Calculated properties

We ran rev-vdW-DF2 on the reaction Ru(CH2CHCH2)2* + O* → Ru(CH2CHCH2)(CH2CCH2)* + OH* on Ru(0001) (remark: the barrier may be far too high, as the path may not begin at the reactant's lowest pose) and found that its C-H distance in the transition state (breaking bond) is 1.40 Å, its H-O distance in the transition state (forming bond) is 1.24 Å, its magnitude of the transition state's imaginary frequency (rigid slab) is 1489 cm-1, its net Bader charge on the adsorbate in the transition state is -1.03 e and its zero-point correction to the forward barrier is -0.15 eV.